Simulation summary

atomic F adsorbed on Mo/Si-terminated tetragonal MoSi2(110) by detailed balance with unit sticking on rev-vdW-DF2 (remark: this method missed its lab check on binding energies) => common logarithm of the desorption rate coefficient k<sub>des</sub> in s⁻¹ at 200 °C -37.8, common logarithm of the desorption rate coefficient k<sub>des</sub> in s⁻¹ at 300 °C -28.7, common logarithm of the desorption rate coefficient k<sub>des</sub> in s⁻¹ at 400 °C -22.3
adsorbed H<sub>2</sub> on Si/Ti-terminated Ti<sub>5</sub>Si<sub>3</sub>(0001) by detailed balance with unit sticking on RPBE//rev-vdW-DF2 (remark: the same calculation in rev-vdW-DF2 missed its lab check on binding energies; the program warned about an electronic state) => common logarithm of the desorption rate coefficient k<sub>des</sub> in s⁻¹ at 200 °C 13.1, common logarithm of the desorption rate coefficient k<sub>des</sub> in s⁻¹ at 300 °C 13.3, common logarithm of the desorption rate coefficient k<sub>des</sub> in s⁻¹ at 400 °C 13.4